Within mBJ, rhombohedral YOF (R-3m, rhombohedral) is found to have a directionally averaged hole effective mass (harmonic mean) of 2.886 m0. Within PBEsol, ordered Ge0.75Si0.25 (Cm, monoclinic) (under biaxial strain of -3% in the (001) plane) is found to have a mean in-plane stress σ∥ (positive = tensile) of -5.105 GPa.